an O vacancy near the interface of amorphous La2O3 on amorphous SiO2, 1.8 Å into the amorphous La2O3 from interface 1, at a site bonded to 4 La / TASK (remark: one site in one model; a metastable level in HSE06; the glass itself may hold the carrier; a nearby site is lower; a lower state of another sort isn't counted; the same calculation in HSE06 missed its lab check) / (+1/0) charge transition level above the VBM of amorphous La2O3: 4.07 eV